DFT results

DFT (PBEsol) gives Ti3VC2N2 in Cm, No. 8 a shortest bond length from V to its first coordination sphere of 2.037 Å and a maximum first-shell V–neighbour separation r_max of 2.137 Å.
DFT (PBEsol) gives ordered VSe0.5S0.5 in C2/m, No. 12 a shortest bond length from V to its first coordination sphere of 2.280 Å and a maximum first-shell V–neighbour separation r_max of 2.739 Å.
PBE+D3(BJ) predicts that TaVSe5 in Pm, No. 6 has a shortest bond length from V to its first coordination sphere of 2.210 Å and a maximum first-shell V–neighbour separation r_max of 2.346 Å.
DFT (PBEsol) predicts that V3Mn3Sn2 in Pm has a shortest bond length from V to its first coordination sphere of 2.260 Å and a maximum first-shell V–neighbour separation r_max of 3.100 Å.
DFT (PBEsol) gives Hf3VAlSi3 in Pm a shortest bond length from V to its first coordination sphere of 2.540 Å and a maximum first-shell V–neighbour separation r_max of 2.792 Å.
DFT (PBEsol) gives HfVO4 in Pc, No. 7 a shortest bond length from V to its first coordination sphere of 1.814 Å and a maximum first-shell V–neighbour separation r_max of 2.241 Å.
DFT (PBEsol) predicts that spinel V3O4 ((001) biaxial strain, ε = -1.2%) (remark: doubtful: the cells may be in different spin or electronic states, so their differences needn't come from the stated change) has a shortest bond length from V to its first coordination sphere of 1.921 Å.
PBE+D3(BJ) predicts that VSnS4 in P2/m, No. 10 has a shortest bond length from V to its first coordination sphere of 2.371 Å and a maximum first-shell V–neighbour separation r_max of 2.398 Å.
r2SCAN meta-GGA predicts that Ta2VC3 in C2/c, No. 15 has a shortest bond length from V to its first coordination sphere of 2.090 Å and a maximum first-shell V–neighbour separation r_max of 2.273 Å.
DFT (PBE) gives V3Co4NiSi4 in Pm, No. 6 a shortest bond length from V to its first coordination sphere of 2.511 Å and a maximum first-shell V–neighbour separation r_max of 3.129 Å.
DFT (PBEsol) gives Nb4VC2N3 in Cm a shortest bond length from V to its first coordination sphere of 2.021 Å and a maximum first-shell V–neighbour separation r_max of 2.262 Å.
r2SCAN meta-GGA predicts that TaVMoO8 in Cm, No. 8 has a shortest bond length from V to its first coordination sphere of 1.589 Å and a maximum first-shell V–neighbour separation r_max of 1.712 Å.